Calculated properties

- AlPS4 in I222: r²SCAN+D3(BJ) energy relative to the P-42c structure 7.54 meV/atom